Simulation summary

Q: What does r2SCAN give for SrSiS3 in Pm-3m?
A: The bulk modulus is 75 GPa.

Q: What does r2SCAN give for BaZrSe3 in I4/mcm?
A: The bulk modulus is 63 GPa.

Task: estimate the MACE-MPA-0 (machine-learned potential) result for LaAlHfO5 in C2/c.
Answer: bulk modulus 130 GPa

Task: estimate the r2SCAN result for Al5 As1 P4 in R-3m.
Answer: bulk modulus 105 GPa

Task: estimate the EAM (force field) result for Pd8 Zr1 in I4/mmm.
Answer: bulk modulus 152 GPa

Task: estimate the vdW-DF result for Ca1 H2 S2 in P-3m1.
Answer: bulk modulus 19 GPa

Task: estimate the r2SCAN result for S2 Sc1 Sr1 in R-3m.
Answer: bulk modulus 75 GPa

Q: What does PET-MAD-S 1.6 (machine-learned potential) give for Pb1 S1 Se1 Zn1 in R-3m?
A: The bulk modulus is 66 GPa.

Q: What does MACE-MPA-0 (machine-learned potential) give for As1 Bi1 La2 in P4/mmm (with the lattice vectors of Y2AsBi)?
A: The bulk modulus is 99 GPa.

Task: estimate the HSE06 result for Mg3NbAu4 in P4/mmm.
Answer: bulk modulus 106 GPa

Task: estimate the PBEsol result for Rb2KCu3As2 in R-3m.
Answer: bulk modulus 25 GPa

Task: estimate the EAM (force field) result for MoAu3 in I4/mmm (remark: doubtful: it relaxed to a cell whose proportions differ from the given one's by over 8%).
Answer: bulk modulus 155 GPa

Q: What does LDA give for NaTaO2 in P63/mmc?
A: The bulk modulus is 179 GPa.

Task: estimate the r2SCAN result for Au1 Cu2 Hf2 In2 Ni1 in P-4m2.
Answer: bulk modulus 145 GPa

Task: estimate the PBEsol result for Fe5Pt4Ni in Pmmm.
Answer: bulk modulus 229 GPa

Q: What does LDA give for Cr1 Ir6 Ti1 in P4/mmm?
A: The bulk modulus is 361 GPa.

Task: estimate the PBEsol result for C3 In3 Lu1 in P63/mmc.
Answer: bulk modulus 124 GPa

Task: estimate the PBEsol result for Fe1 Ir1 Nb2 in P4/mmm.
Answer: bulk modulus 233 GPa

Q: What does r2SCAN give for Al4 Co2 Mn1 in I4mm (remark: not the ground state; doubtful)?
A: The bulk modulus is 150 GPa.

Q: What does PBEsol give for Ca2 Co2 Cu1 in Immm?
A: The bulk modulus is 70 GPa.

Task: estimate the SevenNet-0 (machine-learned potential) result for Fe1 Mn7 in I4/mmm.
Answer: bulk modulus 226 GPa

Task: estimate the EAM (force field) result for CoAg in P4/nmm.
Answer: bulk modulus 135 GPa

Task: estimate the MACE-MPA-0 (machine-learned potential) result for Ga5AlSb3As3 in P3m1.
Answer: bulk modulus 52 GPa

Q: What does HSE06 give for MgTiF6 in R-3 (remark: doubtful: the cell may not be fully relaxed)?
A: The bulk modulus is 48 GPa.